Computed values

BaAuSbSe3 [P21/m], P substituting for Sb, 1 in 4 / GGA-PBEsol / near-Fermi-level density of states (DOS, window half-width ≈ 0.4 eV) 0.116 states/eV per atom
zirconium silicide Zr$_2$Si [I4/mcm] / HSEsol / near-Fermi-level density of states (DOS, window half-width ≈ 0.4 eV) 0.383 states/eV per atom